With r2SCAN, we obtain for neutral antisite Ag on the Ge sublattice in Ag2GeTe3 (space group Cm, monoclinic) (30-atom host supercell) a density of states within about 0.4 eV of the Fermi level of 0.364 states/eV per atom. Calculations on LiFeSn2O6 (space group C2/c, monoclinic) with PBEsol (remark: not the ground state) yield a lowest optical phonon at the zone centre (negative if imaginary) of 87.69 cm⁻¹.